Simulation summary

N vacancy decorated with 2 F atoms in the interfacial region of SiO2 on the polar faces of GaN, depth 1.3 Å in the GaN, Ga-polar (0001) face against SiO2, interface 1 by r²SCAN (remark: one site in one model; the defect moves or rebonds away from this site; includes a wider rearrangement of the stack; a lower state of another sort isn't counted; its rebonding leaves an atom further out short of a bond; not checked against measurements) → binding energy (positive if bound) relative to 2 separate atoms of interstitial F 4.9 Å into the GaN (Fermi level at the VBM of GaN) 7.68 eV, binding energy (positive if bound) relative to 2 separate atoms of interstitial F 4.9 Å into the GaN (Fermi level at mid-gap of GaN) 7.68 eV